Calculated properties

compound, space group, system, method, total net spin on beryllium atoms [electrons], total net spin on carbon atoms [electrons], total net spin on tin atoms [electrons]
C, "Fd3̄m, no. 227", "substitutional Sn atom complexed with a substitutional Be atom, S = 1/2 center, net charge -1, symmetry ~C3v", r2SCAN on HSE06 geometries, 0.21, 0.60, 0.19